According to RPBE, Br incorporated on the S sublattice (site 1 of 2) in WSeS (tungsten sulfoselenide) (C2/m) (1 in 8) (remark: doubtful: it includes the strain energy of another functional's geometry) has a substitutional energy of 2.17 eV.
According to DFT (PBEsol), Zn substituting for Al (site 4 of 4) in Al4P3Sb (R3m) (1 in 16) (remark: doubtful) has a substitutional energy of 0.50 eV.